Simulation summary

* Ga2PAs in C2/m, (1 0 0) surface, film thickness 13.1 Å: HSE06@PBE E_vac − E_VBM 4.81 eV
* HfNF in F-43m, (1 1 0) surface, film thickness 12.7 Å: HSE06@PBE E_vac − E_VBM 5.77 eV
* HfO2 in P42/nmc, (100) surface, 7.2 Å film: rev-vdW-DF2 E_vac − E_VBM 6.12 eV
* As, isolated sheet, +2% in-plane biaxial strain: HSE06+D3(BJ) E_vac − E_VBM 4.28 eV
* rutile-type ZrO2 in P42/mnm, (100) surface, 7.4 Å film: HSE06@PBE E_vac − E_VBM 8.66 eV
* Ge4H, isolated sheet, F-terminated in place of the outermost H: GGA-PBEsol E_vac − E_VBM 7.04 eV
* rock salt LiI, (1 1 0) surface, film thickness 12.8 Å: r²SCAN+D3(BJ) E_vac − E_VBM 6.22 eV [experimental value: LiI (Fm-3m): ionisation energy 7.3 eV (photoemission threshold)]
* ZnCdCl4 in C2/m, isolated sheet, 1-layer: HSE06@PBE E_vac − E_VBM 8.81 eV
* Al2InSc2N5 in C2/m, (1 0 0) surface, film thickness 13.2 Å: LDA E_vac − E_VBM 4.26 eV
* GaAlB2N4 in P3m1, (11-20) surface, 7.2 Å film: RPBE E_vac − E_VBM 4.92 eV
* Hf2ZrTiS8 in C2/m, sheet, 1 layer: LDA E_vac − E_VBM 6.34 eV
* Sb4SSeTe4 in Pm, isolated sheet, 1-layer: HSE06@PBE (remark: doubtful) E_vac − E_VBM 5.66 eV
* Si3C5 in Cm, isolated sheet, 1-layer: rev-vdW-DF2 (remark: doubtful) E_vac − E_VBM 5.06 eV
* ScIn2N3 in Cmc21, (100) surface, 10.7 Å film: r²SCAN E_vac − E_VBM 5.60 eV
* rock salt SrO, (0 0 1) surface, film thickness 7.8 Å: r²SCAN E_vac − E_VBM 3.74 eV
* GeSi2N4 in P21/m, (001) surface, 13.6 Å film: PBEsol+D3(BJ) E_vac − E_VBM 7.28 eV